DFT results

r²SCAN+SOC predicts that Hf3ZrS8 (hafnium zirconium sulfide) in R-3m, #166 (remark: The undoped crystal's own electrons and holes change the coefficient by 10 μV/K or more up to 10¹⁸ per cm³ at 900 K, and the second set's often at heavier doping and lower temperature too. Those values hang on the gap, and on giving electrons and holes the same relaxation time. r2SCAN usually makes a gap too narrow. HSE06 gives these bands a gap of 1.69 eV) has an undoped Seebeck coefficient at 600 K in the density-of-states scattering model of -543 μV K⁻¹ and an undoped Seebeck coefficient at 900 K in the density-of-states scattering model of -312 μV K⁻¹.